DFT results

Fe4PdPtB4 (iron palladium platinum boride) (P4/m), spin polarisation off; WC; density of states within about 0.4 eV of the Fermi energy: 1.157 states/eV per atom
LiCoCl3 (lithium cobalt chloride) (Cmc2_1), spin polarisation off; r²SCAN+D3(BJ); unit-cell parameter a: 3.565 Å; cell length b: 18.84 Å; lattice constant c: 5.947 Å; ρ_calc: 2.865 g/cc; mean nearest-neighbour distance: 2.213 Å
Ge1 O4 Si1 (I-4), under +3.6% shear between [100] and [001]; r²SCAN (remark: doubtful: two programs disagree under PBEsol); harmonic average of the effective mass of holes over crystal directions: 4.368 m0
C14H10N4S4 (C2/m); rVV10; density of states within about 0.4 eV of the Fermi energy: 0.176 states/eV per atom
C10H6N2O2 (P-1); rVV10 (remark: doubtful: the cell isn't fully relaxed); bulk modulus K: 15 GPa
V2FeNi3 (P4/mmm); r²SCAN; formation enthalpy: -0.15 eV per atom
Br2 I1 Sc1 (C2/m), +2.4% (001) biaxial strain; HSE06+D3; distance from iodine to the furthest atom in its first coordination sphere: 2.896 Å; out-of-plane strain ε⊥ for the (001) orientation: -1.050 %
Rh-Ni compound Rh5Ni (Cmmm); r²SCAN+rVV10; average volume per atom: 13.1 Å³ per atom
Br4 Cs2 H2 S1 (I4/mmm); TASK; harmonic average of the effective mass of holes over crystal directions: 3.843 m0
Ge1 Mg1 N2 (R-3m), +1% uniaxial strain parallel to [1-100]; PET-OMat-S+D3(BJ) (machine-learned potential); total energy per atom referenced to zero strain: 1.119 meV atom⁻¹; uniaxial tensile stress (negative in compression): 3.769 GPa
Hf-Pd-In compound HfPd2In (P4/mmm), +1.6% (001) biaxial strain, out-of-plane dimension fixed; WC; density of states within about 0.2 eV of the Fermi energy: 0.527 states/eV per atom; Fermi-surface average of vF: 3.961 10⁵ m/s
CrV2WN4 (chromium vanadium tungsten nitride) (P-6m2), +1.5% uniaxial strain parallel to [0001]; SOGGA; average volume per atom: 8.7 Å³ per atom
tungstenite (WS2) (P6_3/mmc); vdW-DF2; bulk modulus K: 51 GPa [experimental value: bulk modulus = 61 GPa]
BeHgZn2S4 (beryllium mercury zinc sulfide) (R3m); HSE06; electron effective mass m*: 0.22 m0
Mn-Ru-In compound Mn2RuIn (F-43m); MACE-MPA-0 (machine-learned potential); formation enthalpy: 0.16 eV per atom
B2 Nb3 Sn2 Ti1 (P3m1); PBEsol; formation enthalpy: -0.53 eV per atom